We ran DFT-r2SCAN on Au2AsBi in I-42d, no. 122 (constrained to the Tl2AsBi lattice) and found that its theoretical band gap is 0.00 eV. We ran DFT-PBEsol on FePd6Au in P4/mmm and found that its theoretical band gap is 0.00 eV.